With DD-RSH-CAM, we obtain for tungsten in an interstitial position (W_i) in rutile MgF2 (P42/mnm, #136) a minimum W–F interatomic distance in charge state -1 of 2.27 angstrom and a minimum W–F interatomic distance in charge state -2 of 2.25 angstrom.